lead sesquioxide (space group R-3, no. 148) was studied in r2SCAN+rVV10, where its computed minimum vertical gap between the valence and conduction bands equals 2.04 eV and its computed electronic band gap Eg with SOC included equals 1.61 eV.
tavorite iron fluorosulfate (space group C2/c, no. 15) was studied in r2SCAN+U, where its average on-site force constant of Fe equals 273 N/m, its average on-site force constant of S equals 1208 N/m, its average on-site force constant of O equals 374 N/m and its average on-site force constant of F equals 127 N/m.
Within r2SCAN, VCuF6 (space group P-1, no. 2) is found to have a computed band-gap energy of 0.59 eV.
Within r2SCAN+rVV10, V2MgO2F8 (space group C2/m, no. 12) is found to have a F_vib(50 K) of 66 meV/atom, a F_vib(100 K) of 64 meV/atom, a F_vib(200 K) of 53 meV/atom, a F_vib(298 K) of 34 meV/atom, a F_vib(600 K) of -59 meV/atom and a F_vib(1000 K) of -238 meV/atom.
Within r2SCAN with spin–orbit coupling, conduction-band electrons in half-Heusler SnAuEr (space group F-43m, no. 216) (remark: The undoped crystal's own electrons and holes change the coefficient by 10 μV/K or more up to 10²⁰ per cm³ at 300 K, up to 10²⁰ at 600 K and up to 10²⁰ at 900 K, and the second set's often at heavier doping and lower temperature too. Those values hang on the overlap, and on giving electrons and holes the same relaxation time. r2SCAN can close a real gap. In the DFT code and without spin-orbit coupling, HSE06 gives these bands a gap of 0.20 eV) is found to have an absolute Seebeck coefficient S(T = 900 K) at doping level N = 1e+18 cm⁻³ of -42 μV K⁻¹, an absolute Seebeck coefficient S(T = 900 K) at doping level N = 1e+19 cm⁻³ of -47 μV K⁻¹, an absolute Seebeck coefficient S(T = 900 K) at doping level N = 1e+20 cm⁻³ of -88 μV K⁻¹ and an absolute Seebeck coefficient S(T = 900 K) at doping level N = 1e+21 cm⁻³ of -94 μV K⁻¹.
Holes in InAlSeS2 (space group Cmc21) was studied in HSE06 with spin–orbit coupling, where its absolute Seebeck coefficient S(T = 600 K) at doping level N = 1e+18 cm⁻³ equals 707 μV K⁻¹, its absolute Seebeck coefficient S(T = 600 K) at doping level N = 1e+19 cm⁻³ equals 509 μV K⁻¹, its absolute Seebeck coefficient S(T = 600 K) at doping level N = 1e+20 cm⁻³ equals 314 μV K⁻¹ and its absolute Seebeck coefficient S(T = 600 K) at doping level N = 1e+21 cm⁻³ equals 138 μV K⁻¹.
Within r2SCAN, berlinite (AlPO4) (space group P3121) (remark: signs depend on the cell's orientation) is found to have a nonlinear optical coefficient d11 of 0.34 pm/V.
Rh3GdC (space group Pm-3m, no. 221) was studied in r2SCAN, where its absolute Raman scattering efficiency of the strongest line equals 0 ×10⁻⁹ per cm per sr and its total Raman scattering efficiency equals 0 ×10⁻⁹ per cm per sr.
MnTa2O6 (space group Pbcn) (at 600 K) was studied in r2SCAN+U, where its frequency ω at which the normalized cumulative κL of 100 nm grains reaches 50% equals 67 cm⁻¹ and its frequency ω at which the normalized cumulative κL of 100 nm grains reaches 90% equals 309 cm⁻¹.
Within r2SCAN+rVV10, GdCsSiS4 (space group P212121, no. 19) (at 600 K) is found to have a median group velocity vg of the heat carriers in the direction of maximum thermal conductivity of 1.2 km/s and a median phonon scattering time for heat-carrying modes in the direction of best heat conduction of 3.8 ps.
Conduction-band electrons in B3 zinc(II) oxide was studied in r2SCAN with spin–orbit coupling, where its absolute Seebeck coefficient S(T = 600 K) at doping level N = 1e+18 cm⁻³ equals -371 μV K⁻¹, its absolute Seebeck coefficient S(T = 600 K) at doping level N = 1e+19 cm⁻³ equals -186 μV K⁻¹ and its absolute Seebeck coefficient S(T = 600 K) at doping level N = 1e+20 cm⁻³ equals -62 μV K⁻¹.
barium nitridoborate (space group P212121, no. 19) was studied in r2SCAN, where its ν of the strongest IR band equals 1682 cm⁻¹, its IR intensity of the most intense mode equals 1660 km/mol, its sum of IR intensities equals 7154 km/mol and its highest infrared-active longitudinal optical mode frequency equals 1749 cm⁻¹.